First-principles data

formula	space group	case	functional	remark	result
β-Si3N4(0001) slab carrying 6.0 OH and 6.0 NH surface groups per nm²	-	MoO2Cl2 adsorbed on a full inhibitor layer of bis(dimethylamino)dimethylsilane (bound by SiMe2(NMe2)2 + H* → SiC4H12N* + C2H7N; 2.0 per nm²), less one molecule per cell,, 1.50 nm² supercell	transition-state theory on r2SCAN+rVV10	not checked against measurements; the slab has a lower form; with estimated vibrations	Arrhenius activation energy for molecular desorption (400 °C) 0.92 eV; log10 of the desorption prefactor of the molecularly adsorbed species in s⁻¹ at 400 °C 17.1; log10 of the first-order rate constant for molecular desorption in s⁻¹ at 250 °C 8.2; log10 of the first-order rate constant for molecular desorption in s⁻¹ at 400 °C 10.2; log10 of the first-order rate constant for molecular desorption in s⁻¹ at 550 °C 11.4
amorphous Si2N2O surface model with NH2, OH and NH groups at respective areal densities of 1.7, 3.4 and 3.4 nm⁻²	-	reaction O-H* + AsH3 → O-AsH2* + H2, at a gas pressure of 10 Pa, in a 1.18 nm² simulation cell	transition-state theory on r2SCAN+rVV10	this method missed its lab check on sticking probabilities; its edge-sharing tetrahedra may be unusually reactive; one patch of a glass that a learned potential made; the slab has a lower form; with estimated vibrations	base-10 logarithm of the Arrhenius A factor for reaction from the adsorbed precursor state in s⁻¹ at 250 °C 11.4; log k (base 10, k in s⁻¹) for the surface reaction from the adsorbed state at 250 °C -12.3
β-gallium sesquioxide	-	Al-O pair (Al_Ga–O_i), most favourable atomic arrangement for each defect charge	HSE	not checked against measurements	hydrostatic strain-induced shift in formation energy for charge state q = -2 at ΔV/V = -1.5%, with E_F at the valence band maximum 102 meV; hydrostatic strain-induced shift in formation energy for charge state q = -2 at ΔV/V = +1.5%, with E_F at the valence band maximum -103 meV; formation energy change ΔE_form at the VBM for defect charge -2 (uniaxial stress ∥ [100], -1% strain) -111 meV; formation energy change ΔE_form at the VBM for defect charge -2 (uniaxial stress ∥ [100], +1% strain) 111 meV
bare, unpassivated NiSi(010) (space group No. 62, Pnma setting, b shortest)	-	surface Ni atom (bonded to 4 Si, and to Cl of the adsorbate; 0.1 Å above the adsorbate-free surface's top heavy atom) beside reacted PCl3 (split into Cl2P (on Ni and Si) and Cl (on Si)), 0.89 nm⁻² coverage	PBEsol ΔSCF on r2SCAN+rVV10 geometries	its lab check passed, but had no case like this; the thin slab distorts; the surface is metastable, as it has a lower form; other products may be lower	Ni 2p3/2 binding energy shift relative to the substrate peak -0.86 eV
SiO2-covered Si(001) (model #2)	-	Si atom (bonded to 4 O at 1.61 to 1.63 Å; 4.9 Å into the amorphous SiO2 from the interface) in a stack	PBEsol ΔSCF on HSE06 geometries	atoms' shifts narrowly missed their lab check; one small model of the interface; the frozen core made Si's shifts 12% too large in test molecules; includes this model's interface dipole	Si 2p core-level shift with respect to the mean binding energy in the silicon interior 3.97 eV; Si 2p binding energy shift without final-state screening, measured from the average line inside the silicon 1.64 eV; final-state screening component of the Si 2p XPS shift from the mean line in the bulk-like region of the Si 2.33 eV
the reaction CH3CH(CH)NC(CH3)NCH(CH)CH3* + O* → CH3CH(C)NC(CH3)NCH(CH)CH3* + OH* on Co(0001)	-	-	harmonic transition-state theory on RPBE//rev-vdW-DF2	-	common logarithm of the rate constant of the forward reaction in s⁻¹ per site, at 200 °C and unit coverages 0.6; common logarithm of the rate constant of the forward reaction in s⁻¹ per site, at 300 °C and unit coverages 2.8; common logarithm of the rate constant of the forward reaction in s⁻¹ per site, at 400 °C and unit coverages 4.4; log10 of the reverse rate coefficient in s⁻¹ per surface site at 300 °C, for unit coverages of the reacting species 3.7
N dangling bond (backed by two Si) near the interface of nitrided SiO2 on Si0.75Ge0.25(110) strained to Si	-	0.3 Å into the amorphous SiO2 from interface 2, total charge +1, reaction: N-H → bare N + H in a nearby bond	HSE06 + transition-state theory with a kT/h prefactor	one path at one site in one model; the bonds that change differ from those named; a carrier stays in the bands, so the reacting atoms have another charge; not checked against measurements	log10 of the zero-point-energy-corrected forward reaction frequency in Hz (s⁻¹) at 125 °C -25.9; log10 of the zero-point-energy-corrected forward reaction frequency in Hz (s⁻¹) at 400 °C -9.8
wurtzite AlN co-doped with Ca (16.7% of cation sites) and Si (16.7% of cation sites)	-	(0001) film, -2% biaxial strain, one Al32Ca8Si8N48 SQS	r2SCAN+rVV10	this method missed its lab check	high-frequency dielectric constant perpendicular to the c axis 4.46; out-of-plane optical dielectric constant (parallel to c) 4.63
gaseous ClNO2	-	name: nitryl chloride	B2GP-PLYP-D3(BJ)//ωB97X-D3(BJ)	not checked against measurements	vertical IE 12.66 eV; IP_ad (cation is a complex of weakly interacting fragments) 10.60 eV; vertical electron affinity (VEA) 0.48 eV; adiabatic EA (large bond elongation in the anion) 2.58 eV; VDE of the anion (substantial bond elongation) 3.80 eV
a-InGaZnO (In:Ga:Zn = 1:1:4) with one O atom replaced by N	-	O site, originally CN = 4 with r(O–Ga) = 1.84, 1.88 Å and r(O–Zn) = 2.02, 2.25 Å, E_C − E_F = 0, w.r.t. ½N2 and ½O2	HSE06 (relaxed in HSE06)	a learned potential made the glass; not checked against measurements, and a related check on crystals missed; one site in one model; includes a lasting rearrangement of the glass	formation energy in charge state -1 3.62 eV
pre-reaction complex in the gas-phase reaction of MoCl5 with Si(OH)(OSiH3)3 to give Mo(OSi(OSiH3)3)Cl4 and HCl	-	doublet; second reactant: a molecular model of a lone silanol; surface modeled: silica	r2SCAN-D4//ωB97X-D3(BJ)	not checked against measurements	H − H(separated reactants) at 298 K -67.2 kJ/mol
tantalum heminitride	P-31m, #162	O trapped at a vacancy of Ta, oxygen with 5 Ta and 2 N in its coordination shell	RPBE on rescaled r2SCAN geometries	not checked against measurements	vacancy trapping energy of interstitial oxygen neglecting zero-point energy (positive when trapping is favorable) 1.53 eV; O–vacancy binding energy (relative to interstitial O, positive for attraction, with r2SCAN ZPE correction) 1.52 eV